DFT results

[GGA-PBEsol] hexagonal V4AlGeC2 (space group No. 187): bulk resistivity at room temperature = 16.0 micro-ohm cm